Computed values

tetragonal Al6TiW (P4/mmm) by PET-OMAD-S (machine-learned potential) → bulk modulus 125 GPa
trigonal AuCoSn2 (P-3m1) by PBE → bulk modulus 99 GPa
rhombohedral GaInS2 (R3m) by PET-MAD-S 1.6+D3(BJ) (machine-learned potential) → bulk modulus 36 GPa
WZ AsGa, lattice parameters set to AlAs values by PBE+D3 → bulk modulus 71 GPa [expt.: unstrained AsGa (F-43m): bulk modulus 74.66 GPa (298 K, isothermal)]
tetragonal O6Pb2SnTi (P4mm) by PBEsol → bulk modulus 122 GPa
HfPd2NiSi4 (Pm) by PET-OMat-S (machine-learned potential) → bulk modulus 135 GPa
trigonal N3TaW2 (P-3m1) by SevenNet-l3i5 (machine-learned potential) → bulk modulus 247 GPa
löllingite-type As2Ru by r²SCAN → bulk modulus 163 GPa
tetragonal HfN2Zr (P4/mmm) by PBEsol → bulk modulus 278 GPa
Si3CO8 (C2) by MACE-MPA-0 (machine-learned potential) → bulk modulus 33 GPa
tetragonal Ga6InN8Sc (P-42m) by PET-MAD-S 1.6 (machine-learned potential) → bulk modulus 174 GPa
BaSrTa2O6 (P4/mmm) by MACE-MPA-0 (machine-learned potential) → bulk modulus 171 GPa
chalcopyrite InLiS2 (I-42d) by PET-OMat-S (machine-learned potential) → bulk modulus 37 GPa
trigonal Se4SnTi (P-3m1) by LDA → bulk modulus 51 GPa
rhombohedral AlGaN2 (R3m) by PET-OMAD-S (machine-learned potential) → bulk modulus 188 GPa
ScInGaBN4 (P2/m) by PBEsol → bulk modulus 114 GPa